{"formula": "Ge3Te2Se", "sg": "P3m1", "case": "at 300 K", "xc": "r²SCAN+rVV10", "κph ∥ a [W/m-K]": 2.4, "lattice thermal conductivity κl in the b direction [W/m-K]": 2.4, "lattice part of the thermal conductivity along c [W/m-K]": 1.2}
{"formula": "CaBi4O9", "sg": "P2/c", "case": "holes", "xc": "r²SCAN + SOC", "remark": "The undoped crystal's own electrons and holes change the coefficient by 10 μV/K or more up to 10¹⁸ per cm³ at 900 K, and the second set's often at heavier doping and lower temperature too. Those values hang on the gap, and on giving electrons and holes the same relaxation time. r2SCAN usually makes a gap too narrow. HSE06 gives these bands a gap of 2.13 eV", "absolute Seebeck coefficient S(T = 600 K) at doping level N = 1e+18 cm⁻³ [uV/K]": 738, "absolute Seebeck coefficient S(T = 600 K) at doping level N = 1e+19 cm⁻³ [uV/K]": 540, "absolute Seebeck coefficient S(T = 600 K) at doping level N = 1e+20 cm⁻³ [uV/K]": 342, "absolute Seebeck coefficient S(T = 600 K) at doping level N = 1e+21 cm⁻³ [uV/K]": 151}
{"formula": "FeO4Y", "sg": "I41/amd, no. 141", "case": "at a temperature of 600 K", "xc": "r²SCAN+U", "cubic anharmonic force as a percentage of the harmonic force at classical thermal displacements": 25, "Γ_4ph as a percentage of Γ_total for heat-carrying phonons": 21, "coherence contribution to lattice thermal conductivity in percent": 15}
{"formula": "F5LaV", "sg": "C2/c, no. 15", "xc": "HSE06", "electronic part of the relative permittivity (εel)": 2.20, "n": 1.48, "birefringence Δn": 0.038, "normal-incidence reflectance below the band gap": 0.038, "electronic contribution to the polarizability [Å³ per formula unit]": 8.06}
{"formula": "AgPt2Se3", "sg": "P-3m1, no. 164", "case": "at a temperature of 300 K", "xc": "r2SCAN", "κph ∥ a [W/m-K]": 2.8, "lattice thermal conductivity κl in the b direction [W/m-K]": 2.8, "lattice part of the thermal conductivity along c [W/m-K]": 0.72}
{"formula": "SSi2Te3", "sg": "Cm, no. 8", "case": "valence-band holes", "xc": "HSE06 + SOC", "absolute Seebeck coefficient S(T = 900 K) at doping level N = 1e+18 cm⁻³ [uV/K]": 738, "absolute Seebeck coefficient S(T = 900 K) at doping level N = 1e+19 cm⁻³ [uV/K]": 544, "absolute Seebeck coefficient S(T = 900 K) at doping level N = 1e+20 cm⁻³ [uV/K]": 346, "absolute Seebeck coefficient S(T = 900 K) at doping level N = 1e+21 cm⁻³ [uV/K]": 150}
{"formula": "AsRhS", "sg": "Pca21, no. 29", "xc": "r2SCAN", "hole polaron coupling constant α": 0.15, "Frohlich parameter (electron)": 0.16}
{"formula": "AsBiSr3", "sg": "Pmmn, no. 59", "case": "at a temperature of 300 K", "xc": "r²SCAN+rVV10", "phonon thermal conductivity (κph) [W/m-K]": 0.62, "κ_lat without phonon-isotope scattering [W/m-K]": 0.62, "κph with boundary scattering for 100 nm grains [W/m-K]": 0.56, "lattice thermal diffusivity αL [mm²/s]": 0.55, "heat capacity at constant volume (Cv) [MJ/(m³ K)]": 1.13, "heat-capacity-weighted relative anharmonic linewidth (% of phonon frequency)": 6.7}
{"formula": "As12Sn3Sr14", "sg": "R3, no. 146", "xc": "r²SCAN+rVV10 and r²SCAN", "C15 [GPa]": 0.7}
{"formula": "magnesium thioaluminate", "sg": "R-3m, no. 166", "xc": "r²SCAN+rVV10", "maximum phonon frequency [1/cm]": 597, "average phonon frequency ⟨ω⟩ [1/cm]": 275, "θD (from mean phonon frequency) [K]": 527, "widest phononic band gap [1/cm]": 44, "ZPVE [meV per atom]": 51.1, "heat capacity per unit mass at constant volume and 298 K [kJ/(kg K)]": 0.718}
{"formula": "HfZrTiPd4As4", "sg": "Pm", "case": "electrons", "xc": "HSE06 + SOC", "absolute Seebeck coefficient S(T = 900 K) at doping level N = 1e+18 cm⁻³ [uV/K]": 11, "absolute Seebeck coefficient S(T = 900 K) at doping level N = 1e+19 cm⁻³ [uV/K]": 10, "absolute Seebeck coefficient S(T = 900 K) at doping level N = 1e+20 cm⁻³ [uV/K]": 2, "absolute Seebeck coefficient S(T = 900 K) at doping level N = 1e+21 cm⁻³ [uV/K]": -38}
{"formula": "BiSbTe3", "sg": "P2/m", "xc": "r²SCAN and r²SCAN+rVV10", "electronic part of the relative permittivity (εel)": 29.4, "ionic permittivity": 77.5, "n": 5.42, "birefringence Δn": 1.268, "normal-incidence reflectance below the band gap": 0.474, "electronic contribution to the polarizability [Å³ per formula unit]": 36.7}
{"formula": "theta-alumina", "case": "n-type carriers", "xc": "HSE06 + SOC", "absolute Seebeck coefficient S(T = 300 K) at doping level N = 1e+18 cm⁻³ [uV/K]": -372, "absolute Seebeck coefficient S(T = 300 K) at doping level N = 1e+19 cm⁻³ [uV/K]": -184, "absolute Seebeck coefficient S(T = 300 K) at doping level N = 1e+20 cm⁻³ [uV/K]": -54}
{"formula": "CmHCl2", "sg": "R3m", "case": "at 300 K", "xc": "r²SCAN+rVV10", "frequency at which the normalised accumulated lattice thermal conductivity for 100 nm crystallites reaches 50% [1/cm]": 68, "frequency at which the normalised accumulated lattice thermal conductivity for 100 nm crystallites reaches 90% [1/cm]": 115}
{"formula": "GaLa3NiS7", "sg": "P63, no. 173", "xc": "r2SCAN", "√⟨u²⟩ per Cartesian component for La at 298 K [Å]": 0.094, "√⟨u²⟩ per Cartesian component for Ni at 298 K [Å]": 0.098, "√⟨u²⟩ per Cartesian component for Ga at 298 K [Å]": 0.094, "√⟨u²⟩ per Cartesian component for S at 298 K [Å]": 0.096}
{"formula": "CrGeWO6", "sg": "P42nm", "xc": "r²SCAN+U", "√⟨u²⟩ per Cartesian component for Cr at 0 K [Å]": 0.034, "√⟨u²⟩ per Cartesian component for Ge at 0 K [Å]": 0.032, "√⟨u²⟩ per Cartesian component for W at 0 K [Å]": 0.025, "√⟨u²⟩ per Cartesian component for O at 0 K [Å]": 0.050}